monoclinic KTcO<sub>3</sub> in P2<sub>1</sub>/m; HISS; electron effective mass 1.88 mₑ
monoclinic Sr<sub>3</sub>Au<sub>2</sub>Al<sub>7</sub> in C2/m, In-for-Al substitution (7-fold site), substituted fraction x = 1/21; DFT (r2SCAN); a 10.11 Å; b-axis lattice constant 5.794 Å; length of lattice vector c 9.615 Å; ⟨d<sub>NN</sub>⟩ (dopant site, 7-fold coordination) 2.943 Å; relative change in mean atomic volume 1.021 %